Simulation summary

r2SCAN+rVV10 with HSE06 band edges predicts that Se-site N in Rb2AgAs3Se6 (P2_1/c, #14) (site 4e at 0.22 0.11 0.92, in the growth that favours it most) (remark: further charges may be stable) has a formation energy with Fermi level in mid gap of 2.30 eV. r2SCAN+rVV10 with HSE06 band edges gives an O vacancy in anti-Ruddlesden-Popper Ba4Sb2O (in the growth that favours it most) (remark: further charges may be stable; The perfect crystal gains by a distortion that a defect or a carrier set off in another calculation, so it is probably unstable at 0 K, and these numbers are for the undistorted form) a formation energy with Fermi level in mid gap of -0.53 eV. r2SCAN with HSE06 band edges predicts that O on As's site in Hg2Ge2AsP3 (C2) (in the growth that favours it most) has a formation energy with Fermi level in mid gap of 1.59 eV. r2SCAN+rVV10 with HSE06 band edges gives Se-site N in 3R-MoSeS (in the growth that favours it most) a formation energy with Fermi level in mid gap of 0.87 eV. r2SCAN with HSE06 band edges predicts that Si-site La in zinc-blende GeSi (in the growth that favours it most) has a formation energy with Fermi level in mid gap of 3.89 eV. r2SCAN with HSE06 band edges predicts that Zr-site Al in NaCuZrS3 (Cmcm, #63) (in the growth that favours it most) has a formation energy with Fermi level in mid gap of 1.00 eV. r2SCAN with HSE06 band edges gives interstitial H in CaC2 (I4/mmm) (in the growth that favours it most) a formation energy with Fermi level in mid gap of 0.15 eV. r2SCAN with HSE06 band edges predicts that La-site Zr in SrLa2S2F4 (I4/mmm, #139) (in the growth that favours it most) (remark: further charges may be stable) has a formation energy with Fermi level in mid gap of 0.13 eV.